Calculated properties

formula  symmetry  system  functional  remark  γ_surf [J/m²]
IrPd2Sn4(10-11)  R-3m  film thickness 10.8 Å  rev-vdW-DF2  doubtful: it includes the strain energy of another functional's geometry  0.98
Sc2VC2(010)  C2/c  film thickness 19.3 Å  AM05  doubtful: it includes the strain energy of another functional's geometry  2.34
Pt4CuSn(100)  C2/m  film thickness 4.4 Å  r2SCAN+D3(BJ)  -  1.79
Ni3Te2Se4  C2/m  (110) surface, 14.4 Å film  DFT (r2SCAN)  -  0.74
SrB2C2(100)  P4/mbm  film thickness 13.5 Å  hybrid DFT (HSE06)  doubtful: it includes the strain energy of another functional's geometry  1.95
La5Au(110)  P4/mmm  film thickness 10.5 Å  DFT (PBEsol)  -  0.83
IrP2(010)  P21/c  film thickness 5.8 Å  DFT (r2SCAN)  -  1.72
Au5Ag4Zn4(110)  I4/m  film thickness 21.3 Å  PET-OMat-S (machine-learned potential)  -  0.87
GaAl2BP4  P3m1  (11-20) surface, 3.7 Å film  hybrid DFT (HSE06)  -  0.50
HfTiCu(110)  P4/nmm  film thickness 8.6 Å  hybrid DFT (HSE06)  doubtful: it includes the strain energy of another functional's geometry  2.10
AuCu5(10-10)  P-62m  film thickness 7.8 Å  DFT (PBEsol)  -  1.75
Mg2La8In(001)  C2/m  film thickness 22.8 Å  r2SCAN+SOC  doubtful: it includes the strain energy of another functional's geometry  0.92